We ran r²SCAN on Co1 H6 Rb3 (space group Fm-3m) ((111) plane strained biaxially by -1.2%) and found that its median energy of the optical transitions is 7.144 eV, its energy relative to the unstrained cell is 0.797 meV/atom and its mean in-plane stress, positive in tension is -0.606 GPa.

We ran GGA-PBEsol on Ge1 K2 Pb1 S4 Sn1 (space group Cm) and found that its median energy of the optical transitions is 3.857 eV.